DFT results

Si(110) surface with all other sites capped by H, band of the Si-H stretch of SiH bonded to two Cl and Ge (one mode per cell) at the reacting site after the step SiH2Cl2(g) → SiHCl2* + H* (at two bonded surface atoms (bare Ge and bare Ge)), A_cell = 1.3 nm²; DFT (PBEsol) (remark: not checked against measurements; the product may have lower forms); infrared intensity (per cell, field normal to the surface): 0.2 km/mol
dehydrated a-SiO₂ with 1.4 free OH groups per nm² and strained, exposed Si atoms, band of the O-H stretch of OH bonded to Si (one mode per cell) at the reacting site before the step O-H* + HfCl4 → O-HfCl3* + HCl, A_cell = 1.5 nm²; DFT (PBEsol) (remark: not checked against measurements; one small patch, and a learned potential made the glass; rough, from few k-points); infrared intensity (per cell, summed over both in-plane directions): 100 km/mol
β-Si3N4(0001) with 6.0 NH2 and 6.0 NH per nm², band of the antisymmetric N-H stretch of weakly hydrogen-bonded NH2 bonded to Si (3 modes per cell) at the reacting site after the step N-H* + SiMe3(NMe2) → N-SiMe2(NMe2)* + CH4, 1.5 nm² cell; DFT (PBEsol) (remark: not checked against measurements; the product may have lower forms; rough, from few k-points); infrared intensity (per cell, summed over both in-plane directions): 270 km/mol